Calculated properties

At the PW6B95-D3(BJ)//ωB97X-D3(BJ) level, the gas-phase protolysis Ti(N(CH3)2)4 + CH3OH → Ti(N(CH3)2)3(CH3O) + HN(CH3)2 (remark: the same calculation in ωB97M-V missed its lab check on transition metals' reaction enthalpies) shows a ΔH_rxn at 298 K of -61.4 kJ mol⁻¹.
At the HSE06 hybrid DFT level, Y on Nb's site in ferroelectric LiNbO3 in R3c shows a highest stable charge state of 4 e and a lowest charge state that is stable of -2 e.
According to ωB97X-D3(BJ), gaseous Hf(NMe2)3(NEtMe)⁻ (doublet, anion of: tris(dimethylamido)(ethylmethylamido)hafnium) (remark: the ion is at best metastable) has a highest Hirshfeld spin population of any NMe2 group of 0.12 and a Hirshfeld ρ_spin(NEtMe) of 0.05.
According to r²SCAN+rVV10//rev-vdW-DF2, the surface reaction C5H4(C2H5)* + O* → cyclo[C(CH2CH2)CHCHCHCH]* + OH* on the (10-11) facet of Ru (remark: not checked against measurements) has a ΔrE for separately adsorbed species of 0.22 eV.
According to r2SCAN meta-GGA, Mg-doped tetragonal (P42/nmc) Hf0.5Zr0.5O2 with Mg on 3.12% of cation sites and compensating vacancies on 1.56% of O sites (polar-phase (001) in-plane lattice, ε∥ = 0%, this phase in its lowest-energy epitaxial orientation, single quasirandom Zr16Hf15MgO63 supercell) (remark: not checked against measurements) has a shortest axis of the pseudocubic unit cell of 5.049 Å, a middle pseudocubic lattice parameter of 5.081 Å and a maximum pseudocubic lattice parameter of 5.258 Å.
According to r²SCAN + SOC + Boltzmann transport with a constant mean free path, orthorhombic Cu2GeSe3 in Imm2 (r2SCAN structure, axes a < c < b) (remark: the same calculation in r2SCAN missed its lab check; it has a gap, or nearly one, in some functional, so may be no metal; a component's sign depends on the scattering that is assumed; so anisotropic that a polycrystal's value can lie far from the mean) has an ordinary low-field Hall coefficient RH for B ∥ a at 295 K (negative for electrons) of -95.5 ×10⁻¹⁰ m³/C, a low-field Hall coefficient R0 for H ∥ b at T = 295 K of 55.2 ×10⁻¹⁰ m³/C, an ordinary part of the weak-field Hall coefficient at 295 K for H//c (RH < 0 if electron-like) of -85.5 ×10⁻¹⁰ m³/C and a directionally averaged low-field Hall coefficient R0 at T = 295 K of -41.9 ×10⁻¹⁰ m³/C.
At the r²SCAN+rVV10//rev-vdW-DF2 level, the elementary step CH3NC(CH3)NCH2* + O* → CH3NC(CH3)NCH* + OH* on Co(0001) (remark: not checked against measurements) shows a ΔrE for separately adsorbed species of -0.14 eV.
At the HSE06 hybrid DFT level, a Si dangling bond (backed by two C and one N) near the interface of nitrided SiO2 on 4H-SiC(11-20) (0.6 Å into the 4H-SiC from interface 2, total charge -1, reaction: Si-H → bare Si + H in a nearby bond) (remark: one path at one site in one model; the bonds that change differ from those named; this method missed its lab check) shows a reverse barrier of 0.27 eV.
At the rev-vdW-DF2 with HSE06 band edges level, nickel replacing tungsten (NiW) in tungstenite (tungsten disulphide) in P6_3/mmc (using elemental reference phases for the atomic chemical potentials) (remark: a lower state may be missing; not checked against measurements) shows a midgap formation energy of 4.26 eV and a q minimizing the formation energy E_f(q) at EF = Eg/2 above the VBM of -1 e.
According to ωB97M-V/SMD//B3LYP-D4 with 12 explicit outer waters, the aqueous equilibrium [TeO(OH)5]⁻ + C2H2O4 ⇌ [TeO(C2O4)(OH)3]⁻ + 2 H2O (ligand, in any protonation state: oxalate) (remark: not checked against measurements, and ωB97M-V/SMD's mean absolute error on binding constants is 1.8 log units) has a log10 equilibrium constant (25 °C) of 1.8 and a standard Gibbs free energy change for the reaction at 25 °C of -10.0 kJ mol⁻¹.
At the RPBE level, Cu in Fm-3m (in shear on (110) along [1-10], other stresses relaxed) shows a shear component of the Cauchy stress at an imposed shear strain of 14% of 2.10 GPa, a shear component of the Cauchy stress at an imposed shear strain of 15.8% of 2.08 GPa, a shear component of the Cauchy stress at an imposed shear strain of 17.5% of 1.99 GPa and a shear component of the Cauchy stress at an imposed shear strain of 21% of 1.66 GPa.
According to r2SCAN meta-GGA, a Zn atom (neighbours O at 1.95, 1.95, 2.01 and 2.01 Å; nearest metal Zn at 2.96 Å; 4.18 Å from the defect) at interstitial H (charge 0; as H on metal; nearest metals Zn at 1.8 Å, Ga at 3.1 Å, Zn at 3.2 Å, In at 3.2 Å and In at 3.3 Å) in a-InGaZnO4 (low density, 5.24 g/cc) (remark: a learned potential made the glass; this form is never the stable one in HSE06) has a spin-up minus spin-down s-electron count in the atomic PAW sphere of 0.001 electrons, a p contribution to the atom's net spin in its projector augmented-wave (PAW) sphere of 0.006 electrons and a d component of the site-projected spin magnetisation (PAW sphere) of 0.006 electrons.
According to B3LYP-D4/C-PCM, the first transition state in the aqueous cleavage of the Si-Si bond of Si(OH)3-SiH3 (a cluster model of silicon) by water (helped by NH3) (3 further explicit waters, etchant at 1 mol/L, associative path; at this point: Si-O forms) has a Si-Si bond distance (bond to the leaving group) of 2.334 Å, an imaginary frequency (absolute value) of 162 cm^-1, an interatomic distance r(Si-O) for the developing bond of 2.364 Å and an angle between the incoming and leaving groups at the reaction center of 77 deg.
According to r²SCAN-D4/SMD//B3LYP-D4 with no outer waters, the aqueous conversion of [Cu(C2H7NO)2(H2O)2]²⁺ (octahedral, doublet, ligand bound by 2 alcohol OH and 2 amine N, protonated at coordinated alcohol O ×2) to [Cu(C2H7NO)2(H2O)3]²⁺ (octahedral, doublet, ligand bound by 1 alcohol OH and 2 amine N, protonated at alcohol O and coordinated alcohol O) (balanced by liquid water; ligand, in any protonation state: ethanolamine) (remark: not checked against measurements) has a standard ΔG at 25 °C of 11.0 kJ mol⁻¹.
At the rev-vdW-DF2 level, a single W adatom on bare InP(110) (remark: the same calculation in r2SCAN+rVV10 missed its lab check on metal adatoms; the adatom is metastable, as it's lower once it enters or rearranges the surface; it lies within the top layers, so is no ordinary adatom) shows an adsorption energy relative to the free atom (negative = bound) of -5.164 eV.
According to RPBE-D3//r²SCAN+rVV10, NH on hydroxylated monoclinic ZrO2(-111) with 4.5 bridging OH per nm² (molecular adsorption, coverage 0.75 nm⁻²) (remark: not checked against measurements) has an adsorption energy, negative when adsorption is favourable of -1.94 eV.
According to transition-state theory on rev-vdW-DF2//r²SCAN+rVV10, the reaction O-WF5* + AlHMe2 → O-WHF4* + AlMe2F (ligand swap with a co-reactant; following O-H* + WF6 → O-WF5* + HF; the grafted W is bonded to one O of the surface) on OH-terminated α-cristobalite SiO2(101), 4.9 single SiOH/nm² (1.63 nm² supercell) (remark: not checked against measurements; the products lie above the transition state) has a log10 r (r in s⁻¹ per free site), from the gas phase at 1 Torr and 200 °C of 4.2, a log10 r (r in s⁻¹ per free site), from the gas phase at 1 Torr and 300 °C of 3.3, a log10 r (r in s⁻¹ per free site), from the gas phase at 1 Torr and 400 °C of 2.7, a log10 of the rate coefficient in s⁻¹ for crossing the barrier out of the adsorbed state at 100 °C of 3.6, a log10 of the rate coefficient in s⁻¹ for crossing the barrier out of the adsorbed state at 200 °C of 5.4 and a log10 of the rate coefficient in s⁻¹ for crossing the barrier out of the adsorbed state at 300 °C of 6.6.
According to RPBE//rev-vdW-DF2, the loss of one Cl atom from adsorbed MoCl5 to the Mo(110) surface, leaving MoCl4* and Cl*, at a C2H5 precoverage of 3.6 per nm² (supercell area of 1.12 nm²) (remark: the clean surface's value is doubtful; only an estimate, as no saddle converged; further bonds break past the saddle) has a transition-state energy relative to that on the clean surface, both referenced to the gas phase of 1.40 eV.
At the HSE06 hybrid DFT level, interstitial O in MgO in Fm-3m (charge +1, spin 1/2, about C2h symmetry, nucleus: Mg with 6 O at 1.97 to 2.12 Å, 2.12 Å from the atom with the most spin, mean of 2 alike) (remark: the isotropic part lacks core polarization) shows a smallest-magnitude principal value of the ²⁵Mg hyperfine tensor of 0.27 MHz, a principal value of A(²⁵Mg) with the second-largest magnitude of 1.69 MHz and a ²⁵Mg HFC principal component Aii (largest in magnitude) of 1.72 MHz.
At the CCSD(T)//PBE0-D3(BJ) level, the gas-phase reaction Zn(C2H5)I → ZnHI + C2H4 (remark: the same calculation in ωB97M-V missed its lab check on main-group barriers) shows an activation enthalpy ΔH‡ at 298 K, one step of 204.9 kJ mol⁻¹.
At the harmonic transition-state theory on r²SCAN+rVV10//rev-vdW-DF2 level, Ni(CH3NC(CH3)NCH2)* → Ni* + CH3NC(CH3)NCH2* on NiAl(110) (mixed Al/Ni termination) (remark: the same calculation in rev-vdW-DF2 missed its lab check on barriers) shows a log10(kf/s⁻¹) at 200 °C of 6.9, a log10(kf/s⁻¹) at 300 °C of 7.9, a log10(kf/s⁻¹) at 400 °C of 8.6 and a base-10 logarithm of the per-site reverse rate constant in s⁻¹ at 300 °C and unit coverages of 9.1.
According to r²SCAN+rVV10//rev-vdW-DF2, TaH2Cp adsorbed on N-terminated ε-TaN(10-11) (remark: the same calculation in rev-vdW-DF2 missed its lab check) has an E_f [reference phases: Ta(s), CH4(g), H2(g)] of 2.49 eV.
According to ωB97X-D3(BJ), the transition state for the gas-phase ligand-exchange reaction TiI4 + Al(C2H5)3 → Ti(C2H5)I3 + Al(C2H5)2I (spin multiplicity 1, reaction step 1/2) has an imaginary frequency ν‡ (absolute value) of 54 cm^-1 and a Hirshfeld charge of the first reactant fragment of 0.23 e.
According to r²SCAN-D4//ωB97X-D3(BJ), the reaction TiHCl2(g) + e⁻ → TiHCl⁺(g) + Cl⁻(g) + e⁻ (remark: not checked against measurements) has a thermochemical onset at 0 K of 8.96 eV.
At the PBEsol + Boltzmann transport level, C54 titanium disilicide (a < b < c) (remark: the same calculation in r2SCAN missed its lab check) shows a ρph along the a axis at 373 K of 13.2 μΩ·cm, a b-axis phonon-limited resistivity at 373 K of 14.7 μΩ·cm, a phonon-limited electrical resistivity along c at 373 K of 15.0 μΩ·cm and a direction-averaged phonon-limited resistivity at 373 K of 14.2 μΩ·cm.
At the r²SCAN+rVV10 level, TiBr4 adsorbed on amorphous Al2O3 with 7.2 OH per nm² (coverage 0.90 per nm², intact) (remark: not checked against measurements; partly dissociated, with a bond stretched by over 18%; one small patch, and a learned potential made the glass; the surface is metastable, as it has a lower form; a bond of the surface opens) shows an adsorption energy, negative when adsorption is favourable of -1.71 eV.
At the LC-ωPBE-D3(BJ)/SMD//B3LYP-D4 with no outer waters level, the aqueous conversion of [Au(HSO4)(OH)(H2O)2]⁺ (square planar, singlet, ligand bound by 1 sulfuryl O, protonated at sulfuryl O) to [Au(SO4)(H2O)2]⁺ (square planar, singlet, ligand bound by 2 sulfuryl O) (balanced by liquid water; ligand, in any protonation state: sulfate) (remark: not checked against measurements) shows a standard ΔG at 25 °C of 9.6 kJ mol⁻¹.
At the rev-vdW-DF2//r²SCAN+rVV10 level, TiCl4 on the clean bixbyite In2O3(111) surface (coverage 0.56 per nm², reacted: split into TiCl3 (on In and O) and Cl (on In), 1 Ti-Cl bond opened) (remark: not checked against measurements; other products may be lower) shows an energy of reactive adsorption from the gas phase, negative for exothermic adsorption of -2.55 eV.
According to HSE06 hybrid DFT, an O atom (bonded to 2 Si at 1.56 to 1.68 Å with an angle of 140°; 1.6 Å from the defect's centre; 2.9 Å into the amorphous SiO2 from the interface) at a Si dangling bond (backed by three O) (charge +1; 3.3 Å into the amorphous SiO2 from the interface) in a stack of SiO2/Si(001) (model 3) (remark: one small model of the interface) has an oxygen partial atomic charge (IAO scheme, ground state) of -0.88 e.
At the r2SCAN meta-GGA level, the perfect screw dislocation in carborundum (SiC) in F-43m (b = 1/2⟨110⟩, ξ ∥ ⟨110⟩, most favourable core geometry identified, periodic array of dipoles with cores spaced 15 Å) (remark: not checked against measurements) shows a min. core bond angle of 88 deg, a max. bond angle in the core region of 128 deg, a min. ΔV_Voronoi/V_bulk at the core of -5.7 % and a maximum Voronoi volumetric strain of an atom in the core, relative to bulk of 14.1 %.
According to GGA-PBEsol, the (332)[1-10] symmetric tilt grain boundary in θ-CuAl2 (remark: not checked against measurements; sensitive to the k-points) has an excess energy of the grain boundary per unit area of 0.216 J m⁻².
According to TASK on r²SCAN geometries, N-doped SiGe (F-43m, 2.2×10²⁰ cm⁻³, 0.926% of Si sites substituted) (ordered alloy, neutral dopants in a periodic supercell, undoped r2SCAN lattice parameters, without SOC) (remark: not checked against measurements; one dopant per cell can't show mixed charge states) has a number of free carriers each dopant contributes to the host bands of 0.00.